DFT results

Q: What does r2SCAN on HSE06 geometries give for a complex of a scandium substitutional on aluminum and a native nitrogen interstitial in wurtzite AlN (space group P6_3mc) (charge 0, spin 1/2, about Cs symmetry, nucleus: Sc with 6 N at 2.03 to 2.78 Å, part of the defect, 2.08 Å from the atom with the most spin)?
A: The integrated spin magnetization in the atom's Voronoi volume is -0.013 electrons.

Task: estimate the HSE06 result for vanadium (V, which isn't a vacancy) on Hf's site in monoclinic HfO2 (space group P21/c) (charge +2, spin 1/2, about C1 symmetry, nucleus: V with 6 O at 1.73 to 2.25 Å, part of the defect, 2.85 Å from the atom with the most spin) (remark: a lower, rearranged state exists).
Answer: integrated spin magnetization in the atom's Voronoi volume -0.020 electrons, s contribution to the site's PAW-sphere spin magnetisation -0.001 electrons, Np↑ − Np↓ in the atom's PAW sphere -0.001 electrons and d-projected spin magnetization within the atom's PAW sphere -0.019 electrons

Q: What does r2SCAN on HSE06 geometries give for Au on Si's site next to Ga on Si's site in diamond cubic Si (space group Fd-3m) (charge +1, spin 1/2, about Cs symmetry, nucleus: Si with 3 Si at 2.34 to 2.36 Å and 1 Au at 2.42 Å, with the most spin)?
A: The integrated spin magnetization in the atom's Voronoi volume is 0.203 electrons.

Task: estimate the DD-PBE0 on HSE06 geometries result for Hf on Al's site next to Zr on Al's site in alpha-Al2O3 (space group R-3c) (charge +1, spin 1/2, about C3 symmetry, nucleus: Hf with 6 O at 2.00 to 2.13 Å, part of the defect, 2.75 Å from the atom with the most spin).
Answer: integrated spin magnetization in the atom's Voronoi volume 0.243 electrons

Task: estimate the DD-PBE0 on HSE06 geometries result for a complex of a tantalum substitutional on zirconium and an yttrium substitutional on zirconium in m-ZrO2 (charge +1, spin 1/2, about C1 symmetry, nucleus: Y with 7 O at 2.18 to 2.36 Å, part of the defect, 2.36 Å from the atom with the most spin).
Answer: integrated spin magnetization in the atom's Voronoi volume -0.005 electrons

Task: estimate the r2SCAN on HSE06 geometries result for a technetium substitutional on silicon in β-Si3N4 (space group P6_3/m) (charge -2, spin 1/2, about C1 symmetry, nucleus: Si with 4 N at 1.64 to 1.77 Å, 3.03 Å from the atom with the most spin).
Answer: integrated spin magnetization in the atom's Voronoi volume 0.016 electrons

Q: What does r2SCAN on HSE06 geometries give for Os on Ge's site in rutile GeO2 (space group P42/mnm) (charge +1, spin 3/2, about D2h symmetry, nucleus: Os with 6 O at 1.93 to 1.94 Å, part of the defect and with the most spin) (remark: the ground state is unsure)?
A: The integrated spin magnetization in the atom's Voronoi volume is 1.963 electrons.

Q: What does PBEsol on HSE06 geometries give for a complex of a nitrogen substitutional on oxygen and a silicon substitutional on lanthanum in A-type La2O3 (charge +3, spin 1/2, on the O site with 4 La at a mean 2.39 Å, about C1 symmetry, nucleus: La with 6 O at 2.30 to 2.71 Å and 1 N at 2.71 Å, 2.71 Å from the atom with the most spin)?
A: The integrated spin magnetization in the atom's Voronoi volume is 0.003 electrons.

Q: What does HSE06 give for Mg on Si's site next to interstitial Li in α-quartz SiO2 (space group P3221) (charge +1, spin 1, about C2 symmetry, nucleus: Si with 4 O at 1.60 to 1.63 Å, 3.69 Å from the atom with the most spin, mean of 2 alike) (remark: the ground state is unsure)?
A: The integrated spin magnetization in the atom's Voronoi volume is 0.000 electrons and the d-projected spin magnetization within the atom's PAW sphere is 0.001 electrons.

Q: What does r2SCAN on HSE06 geometries give for a complex of a magnesium substitutional on hafnium and a titanium substitutional on hafnium in ordered Hf0.5Zr0.5O2 (space group Pc) (polar orthorhombic phase, Hf and Zr in alternate (001) planes, charge -1, spin 1/2, about C1 symmetry, nucleus: Hf with 7 O at 2.02 to 2.28 Å, 2.28 Å from the atom with the most spin) (remark: this charge is never the stable one)?
A: The integrated spin magnetization in the atom's Voronoi volume is -0.011 electrons.

Q: What does PBEsol on HSE06 geometries give for substitutional cobalt in α-Ge (at the measured lattice, charge -1, spin 1, about C3v symmetry, nucleus: Ge with 1 Co at 2.36 Å and 3 Ge at 2.43 to 2.47 Å, 2.36 Å from the atom with the most spin, mean of 3 alike) (remark: a mean over unlike nuclei or directions; sensitive to the k-mesh)?
A: The integrated spin magnetization in the atom's Voronoi volume is 0.054 electrons.

Task: estimate the PBEsol on HSE06 geometries result for a cadmium substitutional on tin in rutile SnO2 (charge +1, spin 3/2, about C1 symmetry, nucleus: Sn with 6 O at 2.01 to 2.11 Å, 2.11 Å from the atom with the most spin, mean of 2 alike) (remark: another electronic state than HSE06's).
Answer: integrated spin magnetization in the atom's Voronoi volume -0.004 electrons

Q: What does r2SCAN on HSE06 geometries give for C on Si's site next to Cl on C's site in 4H-SiC (space group P63mc) (4H polytype, charge +2, spin 1/2, on the hexagonal site of Si and the quasi-cubic site of C, about Cs symmetry, nucleus: C with 3 C at 1.56 to 1.57 Å, part of the defect and with the most spin)?
A: The integrated spin magnetization in the atom's Voronoi volume is 0.580 electrons.

Task: estimate the HSE06 result for Al on Y's site next to N on O's site in cubic Y2O3 (space group Ia-3) (charge +2, spin 1/2, on the Y site with 6 O at a mean 2.28 Å, about C1 symmetry, nucleus: Al with 3 O at 1.78 to 1.81 Å and 1 N at 1.92 Å, part of the defect, 1.92 Å from the atom with the most spin).
Answer: integrated spin magnetization in the atom's Voronoi volume 0.000 electrons, s contribution to the site's PAW-sphere spin magnetisation -0.003 electrons, Np↑ − Np↓ in the atom's PAW sphere -0.004 electrons and d-projected spin magnetization within the atom's PAW sphere 0.001 electrons

Q: What does r2SCAN on HSE06 geometries give for substitutional silver in C (space group Fd-3m) (charge +1, spin 1, about C3v symmetry, nucleus: Ag with 12 C at 1.89 to 2.59 Å, part of the defect, 1.89 Å from the atom with the most spin)?
A: The integrated spin magnetization in the atom's Voronoi volume is 0.300 electrons.

Q: What does DD-PBE0 on HSE06 geometries give for vanadium (V, which isn't a vacancy) on Si's site in Si2N2O (space group Cmc21) (charge -2, spin 3/2, about C1 symmetry, nucleus: Si with 1 O at 1.64 Å and 3 N at 1.65 to 1.76 Å, 3.28 Å from the atom with the most spin)?
A: The integrated spin magnetization in the atom's Voronoi volume is 0.011 electrons.

Task: estimate the PBEsol on HSE06 geometries result for a complex of a carbon substitutional on phosphorus and a missing phosphorus atom in zinc-blende InP (space group F-43m) (charge +1, spin 1/2, about Cs symmetry, nucleus: In with 4 P at 2.55 to 2.59 Å, 4.11 Å from the atom with the most spin, mean of 2 alike) (remark: this charge is never the stable one).
Answer: integrated spin magnetization in the atom's Voronoi volume 0.009 electrons

Q: What does PBEsol on HSE06 geometries give for a complex of a nitrogen substitutional on oxygen and a phosphorus substitutional on silicon in zircon-type HfSiO4 (charge +1, spin 1/2, about Cs symmetry, nucleus: P with 3 O at 1.54 Å and 1 N at 1.63 Å, part of the defect, 1.63 Å from the atom with the most spin)?
A: The integrated spin magnetization in the atom's Voronoi volume is 0.013 electrons.

Task: estimate the r2SCAN on HSE06 geometries result for a complex of a fluorine substitutional on oxygen and a zinc substitutional on indium in bixbyite In2O3 (charge +1, spin 1/2, on the In site with 6 O at a mean 2.19 Å, about C1 symmetry, nucleus: F with 3 In at 2.18 to 2.35 Å, part of the defect, 3.65 Å from the atom with the most spin).
Answer: integrated spin magnetization in the atom's Voronoi volume -0.002 electrons

Q: What does DD-PBE0 on HSE06 geometries give for a complex of an iron substitutional on gallium and a zinc substitutional on gallium in wurtzite GaN (charge -1, spin 5/2, about Cs symmetry, nucleus: Fe with 4 N at 1.92 to 1.98 Å, part of the defect and with the most spin)?
A: The integrated spin magnetization in the atom's Voronoi volume is 4.054 electrons.

Q: What does r2SCAN on HSE06 geometries give for a complex of a silicon substitutional on boron and a silicon substitutional on boron in hexagonal BN (at the measured lattice, charge +1, spin 1/2, about C1 symmetry, nucleus: Si with 3 N at 1.69 to 1.71 Å, part of the defect and with the most spin)?
A: The integrated spin magnetization in the atom's Voronoi volume is 0.596 electrons.

Task: estimate the r2SCAN on HSE06 geometries result for a titanium interstitial defect in cubic GaAs (charge +2, spin 1, about C3v symmetry, nucleus: Ga with 4 As at 2.38 to 2.56 Å and 1 Ti at 2.66 Å, 2.66 Å from the atom with the most spin, mean of 3 alike).
Answer: integrated spin magnetization in the atom's Voronoi volume 0.025 electrons

Q: What does r2SCAN on HSE06 geometries give for Ga on P's site in zinc-blende GaP (space group F-43m) (charge -1, spin 1/2, about Cs symmetry, nucleus: P with 4 Ga at 2.35 to 2.41 Å, 3.78 Å from the atom with the most spin, mean of 2 alike)?
A: The integrated spin magnetization in the atom's Voronoi volume is 0.046 electrons.

Task: estimate the r2SCAN on HSE06 geometries result for a complex of an aluminum substitutional on silicon and a hydrogen interstitial defect in zircon-type ZrSiO4 (charge -1, spin 1/2, about C1 symmetry, nucleus: O with 1 Si at 1.61 Å and 2 Zr at 2.17 to 2.19 Å, 2.17 Å from the atom with the most spin) (remark: this charge is never the stable one).
Answer: integrated spin magnetization in the atom's Voronoi volume 0.035 electrons

Task: estimate the r2SCAN on HSE06 geometries result for a technetium substitutional on titanium in rutile TiO2 (space group P4_2/mnm) (charge -1, spin 1, about D2h symmetry, nucleus: Ti with 6 O at 1.93 to 1.99 Å, 3.58 Å from the atom with the most spin, mean of 4 alike).
Answer: integrated spin magnetization in the atom's Voronoi volume 0.026 electrons

Task: estimate the r2SCAN on HSE06 geometries result for a mercury substitutional on silicon in zinc-blende Si0.5Ge0.5 (an ordered alloy, charge -1, spin 1/2, about Cs symmetry, nucleus: Ge with 4 Si at 2.40 to 2.41 Å, 3.82 Å from the atom with the most spin, mean of 2 alike) (remark: sensitive to the k-mesh).
Answer: integrated spin magnetization in the atom's Voronoi volume 0.032 electrons